First-principles data

Compound  Symmetry  Case  Method  Remark  Result
Mg4 Mn1 S1 Te4(100) slab  I-4  4.9 Å thick layer  HISS  -  calculated VBM–CBM gap 2.41 eV
potassium tritelluride  Pnma, orthorhombic  Rb atom occupying a K lattice site, substitution level 1/24  PBEsol  doubtful: it relaxed to a cell whose proportions differ from the given one's by over 8%  ΔE_sub -0.01 eV
Cu1 Ge2 Pd1 Sr1(100) slab  I-4m2  6.5 Å thick layer  r2SCAN  -  mean density of states in a window of roughly ±0.2 eV centred on EF 0.602 states/eV per atom
Au4 Bi1 In2 Sb1  I4/mmm  V(In)⁰, 32 atoms/cell  r2SCAN  -  mean outward relaxation of the nearest neighbours around the defect -0.616 Å; maximum host-atom displacement 1.456 Å
antiperovskite MgCo3C  Pm-3m  In substituting for Mg, 12.5% In  PBEsol  -  mean density of states in a window of roughly ±0.4 eV centred on EF 0.898 states/eV per atom; near-EF spin polarization -23.93 %; net spin magnetic moment per cell 7.032 Bohr magnetons; highest spin moment of any atom 0.341 Bohr magnetons
Hf2N2Se  Immm  P substituting for Se, 1 in 5  PBEsol  -  net spin magnetic moment per cell 1 Bohr magnetons; highest spin moment of any atom 0.432 Bohr magnetons
ordered W0.5Mo0.5Ge2  P4/mmm  -  r2SCAN  -  calculated VBM–CBM gap 0.00 eV
LaYNiCu  Amm2  -  r2SCAN  -  a-axis lattice constant 4.383 Å; cell parameter along the b axis 3.810 Å; lattice constant c 10.70 Å; mass density 6.508 g/cc; mean distance to the closest neighbouring atom 2.771 Å; smallest interatomic separation 2.640 Å
Br6 Ge2 Sc6 Si1  C2/m  -  r²SCAN+D3(BJ)  -  heat of formation -1.63 eV atom⁻¹
N1 Rh1 Zr3(110) slab  Cmcm  9.4 Å thick layer  r²SCAN+SOC  -  mean density of states in a window of roughly ±0.2 eV centred on EF 0.811 states/eV per atom
Cl1 F2 Ge1 Rb1  P21/m  O(Cl), 1 of 6 replaced  DD-RSH-CAM  doubtful  calculated widest gap in the density of states around EF 4.149 eV
Ba1 Li2 Si1 Te4(100) slab  I-42m  11.2 Å thick layer  SOGGA  -  electron affinity 4.11 eV